HSE06@PBE run on InSe, sheet, -1.5% biaxial strain in its plane finished: conduction band minimum below the vacuum level = 4.17 eV
PET-OMat-S+D3(BJ) (machine-learned potential) run on CuPt-ordered GaAlAs2 (R3m), -0.75% uniaxial strain along [0001] finished: strain-induced change in total energy = 0.526 meV per atom, longitudinal stress in uniaxial tension (+) or compression (−) = -0.957 GPa